First-principles data

YAG (Y3Al5O12) in Ia-3d, Hf substituting for Y, 1 in 12 by r2SCAN => net magnetic moment of the simulation cell (spin only) 1 μB, maximum site-projected spin moment 0.349 μB
rhombohedral CsBeBr3 in #160, substitutional selenium on the bromine site, 1 of 27 replaced by PBEsol+SOC => net magnetic moment of the simulation cell (spin only) 0.977 μB, maximum site-projected spin moment 0.463 μB, max. abs. orbital moment on a single atom 0.180 μB
FePd5Au2 in I4/mmm, Cr substituting for Fe, 1 in 4 by r2SCAN (remark: doubtful) => net magnetic moment of the simulation cell (spin only) 0.175 μB
tetragonal KNaAl2Si2 in #99, neutral sodium vacancy defect, 48 atoms per supercell by r2SCAN (remark: doubtful) => net magnetic moment of the simulation cell (spin only) 0.498 μB, maximum site-projected spin moment 0.041 μB
trigonal Ga4Al4Se7S in #156, neutral selenium on the gallium site (site 1 of 4), 48 atoms per supercell by r²SCAN+rVV10 => net magnetic moment of the simulation cell (spin only) 1 μB, maximum site-projected spin moment 0.278 μB
tetragonal NpSbTe in #129, neutral tellurium on the antimony site, 24 atoms per supercell by HISS => net magnetic moment of the simulation cell (spin only) 31.73 μB, maximum site-projected spin moment 3.824 μB
tetragonal indium germanate (In2Ge2O7) in #141, substitutional molybdenum on the indium site, 1 of 8 replaced by r2SCAN => net magnetic moment of the simulation cell (spin only) 3.003 μB, maximum site-projected spin moment 2.542 μB
monoclinic CaAl2SiO6 in #9, substitutional antimony on the silicon site, 1 of 4 replaced by BEEF-vdW => net magnetic moment of the simulation cell (spin only) 1 μB, maximum site-projected spin moment 0.216 μB
Al5As3Se3 in Pm, neutral Al vacancy (next to 4 As), 33-atom cell by PBEsol (remark: doubtful) => net magnetic moment of the simulation cell (spin only) 0.258 μB, maximum site-projected spin moment 0.030 μB
tetragonal RbCuO in #139, substitutional cadmium on the copper site, 1 of 12 replaced by BEEF-vdW => net magnetic moment of the simulation cell (spin only) 1 μB, maximum site-projected spin moment 0.146 μB
chalcopyrite silver aluminium sulfide in #122, substitutional nickel on the silver site, 1 of 8 replaced by r2SCAN => net magnetic moment of the simulation cell (spin only) 1 μB, maximum site-projected spin moment 0.897 μB
trigonal Ba3CaGe2O8 in #164, substitutional chlorine on the oxygen site (2-fold site), 1 of 16 replaced by PBEsol+D3 => net magnetic moment of the simulation cell (spin only) 1 μB, maximum site-projected spin moment 0.407 μB
rhombohedral Ga3Al5P7As in #160, neutral interstitial gallium, 48 atoms per supercell by r²SCAN+D4 (remark: doubtful) => net magnetic moment of the simulation cell (spin only) 0.000 μB, maximum site-projected spin moment 0.000 μB
orthorhombic AgMnSnSe4 in #74, substitutional copper on the silver site, 1 of 4 replaced by HSE12 => net magnetic moment of the simulation cell (spin only) 15.02 μB, maximum site-projected spin moment 4.042 μB
AlFe9Si6 in C2/m, far pair by r2SCAN (remark: doubtful) => net magnetic moment of the simulation cell (spin only) 30.4 μB, energy of the pair relative to the two isolated defects 0.041 eV
tetragonal Ba2Sc2O5 in #123, substitutional yttrium on the barium site (8-fold site), 1 of 8 replaced by AM05 (remark: doubtful) => net magnetic moment of the simulation cell (spin only) 0.181 μB, maximum site-projected spin moment 0.008 μB
tetragonal CsLiHgSe2 in #119, substitutional cobalt on the lithium site, 1 of 5 replaced by LDA (remark: doubtful: the moment doesn't fit the electron count, so bands are partly filled on this k-mesh) => net magnetic moment of the simulation cell (spin only) 2.531 μB, maximum site-projected spin moment 2.006 μB
monoclinic Pt2SSe2Te in #4, substitutional phosphorus on the selenium site (next to 2 Pt and 1 Te), 6.25% P doping by r²SCAN+rVV10 => net magnetic moment of the simulation cell (spin only) 1 μB, maximum site-projected spin moment 0.227 μB
AgAlO2 in P63/mmc, Nb substituting for Ag, 1 in 8 by r2SCAN => net magnetic moment of the simulation cell (spin only) 2 μB
hexagonal manganese bromide (MnBr2) in #186, neutral bromine vacancy defect (site 2 of 2), 24 atoms per supercell by LDA => net magnetic moment of the simulation cell (spin only) 39 μB, maximum site-projected spin moment 4.337 μB
Zr2Ir2CoNiAl2 in P-4m2, Ag substituting for Ni, 1 in 4 by optB88-vdW (remark: doubtful) => net magnetic moment of the simulation cell (spin only) 4.563 μB
orthorhombic manganese selenate (MnSeO4) in #62, substitutional nitrogen on the oxygen site (2-fold site), 6.25% N doping by r2SCAN (remark: not the ground state) => net magnetic moment of the simulation cell (spin only) 19 μB, maximum site-projected spin moment 4.334 μB
cubic Rb2PoBr6 in #225, substitutional indium on the polonium site, 1 of 4 replaced by r2SCAN (remark: doubtful) => net magnetic moment of the simulation cell (spin only) 0.978 μB
tetragonal CuMn4GaSe8 in #119, neutral nitrogen in an interstitial position, 28 atoms per supercell by HISS => net magnetic moment of the simulation cell (spin only) 31 μB, maximum site-projected spin moment 4.295 μB
1T-hafnium disulphide in #164, substitutional silicon on the sulfur site, 1 of 18 replaced by r²SCAN+D3(BJ) (remark: doubtful: the moment doesn't fit the electron count, so bands are partly filled on this k-mesh) => net magnetic moment of the simulation cell (spin only) 1.75 μB, maximum site-projected spin moment 0.650 μB
hexagonal WSTe in #187, neutral hydrogen in an interstitial position, 24 atoms per supercell by MGGAC (remark: doubtful) => net magnetic moment of the simulation cell (spin only) 0.248 μB, maximum site-projected spin moment 0.047 μB
A-type yttria in #164, substitutional nitrogen on the oxygen site (6-fold site), 1 of 18 replaced by BLYP => net magnetic moment of the simulation cell (spin only) 1 μB
InGa6P4As3 in Cm, neutral P vacancy (site 2 of 4), 42-atom cell by r²SCAN+D3(BJ) (remark: doubtful: the moment doesn't fit the electron count, so bands are partly filled on this k-mesh) => net magnetic moment of the simulation cell (spin only) 0.875 μB, maximum site-projected spin moment 0.100 μB
monoclinic yttrium niobate, substitutional vanadium on the yttrium site, 1 of 8 replaced by r2SCAN => net magnetic moment of the simulation cell (spin only) 2 μB, maximum site-projected spin moment 1.718 μB
triclinic PdSe6Br2 in #2, neutral bromine vacancy defect, 27 atoms per supercell by rVV10 => net magnetic moment of the simulation cell (spin only) 1 μB, maximum site-projected spin moment 0.404 μB
rhombohedral Mg2Ti3AlS8 in #166, substitutional silver on the magnesium site, 1 of 4 replaced by HSE06 => net magnetic moment of the simulation cell (spin only) 5 μB, maximum site-projected spin moment 0.858 μB
trigonal Zn8S4Se3Te in #156, substitutional antimony on the sulfur site (site 3 of 4), 1 of 12 replaced by r²SCAN+D4 (remark: doubtful: the moment doesn't fit the electron count, so bands are partly filled on this k-mesh) => net magnetic moment of the simulation cell (spin only) 0.750 μB, maximum site-projected spin moment 0.177 μB